First-principles data

orthorhombic La2NiZn in #38, external pressure of 4.5 GPa; PBEsol; cell volume per atom 21.9 Å³ per atom
orthorhombic CaAg3Ga2 in #65; MACE-MPA-0 (machine-learned potential); formation energy -0.26 eV atom⁻¹
cubic NbOsAs in #216, same cell size and shape as NbOsSb; GAM; calculated minimum direct energy gap 0.717 eV
monoclinic In2BNSb2 in #8; SCAN+rVV10; cell volume per atom 21.7 Å³ per atom
orthorhombic In2Al2NP3 in #25, -1.5% axial strain in the [010] direction; PBEsol (remark: without LO-TO splitting); highest phonon wavenumber at q = 0 (without LO–TO splitting) 649 1/cm
Mg2AlB6 in R-3m; BEEF-vdW; calculated bandgap 0.00 eV
trigonal NaLiZnS2 in #156; RPA@r²SCAN; formation energy -1.36 eV atom⁻¹
Ba2Ti3MnAs4O2 in Fmmm; PBEsol+DMFT; calculated bandgap 0.00 eV